Calculated properties

According to hybrid DFT (HSE06), Zn$_{3}$SbI$_{2}$Cl (space group Pm, No. 6) has an assured valence-band Fermi surface complexity factor N$_{v}$*K* from HSE06 of 3.0, an assured hole density-of-states effective mass (HSE06) of 0.69 m_0, an electron complexity factor (HSE06) of 1, an effective mass m* of electrons along the axis of smallest mass from the HSE06 hybrid functional of 0.24 m_0, a maximum eigenvalue of the electron effective mass tensor at the HSE06 level of 0.29 m_0 and a smallest HSE06 direct gap between the first and second conduction bands near the band edge of 0.44 eV.